Simulation summary

compound & system & theory & remark & result \\
\hline
adsorbate-free Rh (111) facet & C atom (in C4H10NSi; bonded to 3 H and C; one of 2 alike) of reacted SiH3(NEt2) (split into C4H10NSi (on Rh) and 3 × H (on Rh)), θ = 1.01 nm⁻² & r²SCAN ΔSCF on r²SCAN+rVV10 geometries & not checked against measurements; other products may be lower & initial-state part of the C 1s shift (relative to C bonded to 3 H and C in gaseous SiH3(NEt2), after adding the adsorbate-free surface's work function) 0.85 eV \\
OH-terminated m-HfO₂(1̄11) (terminal OH: 2.3 nm⁻², bridging OH: 2.3 nm⁻²) & C atom (bonded to O and 2 C; one of 2 alike) of intact adsorbed 2,2,6,6-tetramethyl-3,5-heptanedione (enol), θ = 0.57 nm⁻² & r²SCAN ΔSCF on r²SCAN+rVV10 geometries & not checked against measurements; at best metastable, as a reacted form is lower & initial-state part of the C 1s shift (relative to C bonded to O and 2 C in gaseous Hthd, a mean over 2 such atoms) 1.40 eV \\
bare TiN(100) surface & C atom (bonded to 3 H and C; one of 4 alike) of intact adsorbed SiH3(NiPr2), θ = 0.86 nm⁻² & r²SCAN ΔSCF on r²SCAN+rVV10 geometries & not checked against measurements & initial-state contribution to the C 1s core-level shift relative to C bonded to 3 H and C in gas-phase SiH₃(NiPr₂) (work function of the adsorbate-free surface added) 0.00 eV \\
adsorbate-free CoSi₂(111) cut to expose an intact Si-Co-Si sandwich layer & C atom (bonded to H, 2 C and Zr) of intact adsorbed ZrCp(NMe2)3, θ = 0.91 nm⁻² & r²SCAN ΔSCF on r²SCAN+rVV10 geometries & not checked against measurements; partly dissociated, with a bond stretched by over 18% & initial-state part of the C 1s shift (relative to C bonded to H, 2 C and Zr in gaseous ZrCp(NMe2)3, after adding the adsorbate-free surface's work function) 0.89 eV \\
Ru(0001) slab with H adatoms in threefold fcc sites at full monolayer coverage & C atom (in a molecule with no bond to the surface; bonded to H and 2 C; one of 5 alike) of intact adsorbed benzaldehyde, θ = 0.99 nm⁻² & r²SCAN ΔSCF on r²SCAN+rVV10 geometries & not checked against measurements & initial-state part of the C 1s shift (relative to C bonded to H and 2 C in gaseous benzaldehyde, a mean over 5 such atoms, after adding the adsorbate-free surface's work function) 0.25 eV \\
bare hexagonal La₂O₃(0001) surface & C atom (bonded to O and Mo; one of 4 alike) of intact adsorbed Mo(CO)6, θ = 0.83 nm⁻² & r²SCAN ΔSCF on r²SCAN+rVV10 geometries & not checked against measurements; a bond of the surface opens & initial-state part of the C 1s shift (relative to C bonded to O and Mo in gaseous hexacarbonylmolybdenum) -0.99 eV \\
bare MgO(100) surface & C atom (bonded to 2 F and C, and to O of the surface) of intact adsorbed hexafluorobutadiene, θ = 0.71 nm⁻² & r²SCAN ΔSCF on r²SCAN+rVV10 geometries & not checked against measurements; at best metastable, as a reacted form is lower & initial-state contribution to the C 1s core-level shift relative to C bonded to 2 F and C in gas-phase C₄F₆ -0.03 eV \\